First-principles data

Q: What does DFT (r2SCAN) give for TiSnPb2O6 in #123?
A: The formation energy per atom is -2.07 eV/atom.

Task: estimate the DFT (r2SCAN) result for SnSb2S2Te2 in #160 (remark: doubtful: it includes the strain energy of another functional's geometry).
Answer: formation energy per atom -0.20 eV/atom

Q: What does AM05 give for CoNiCu in I4mm?
A: The formation energy per atom is 0.07 eV/atom.

Task: estimate the MACE-MPA-0 (machine-learned potential) result for PbCaTa2O6 in I-42m.
Answer: formation energy per atom -2.58 eV/atom

Q: What does DFT-PBE give for TiTaSi2 in Pmm2?
A: The formation energy per atom is -0.38 eV/atom.

Task: estimate the DFT (r2SCAN) result for HfSi3O8 in #25 (remark: doubtful: it includes the strain energy of another functional's geometry).
Answer: formation energy per atom -2.89 eV/atom

Task: estimate the DFT-PBE result for TiIrCoAl in P4mm.
Answer: formation energy per atom -0.71 eV/atom

Q: What does PET-OMat-S (machine-learned potential) give for SnC in Cm?
A: The formation energy per atom is 0.86 eV/atom.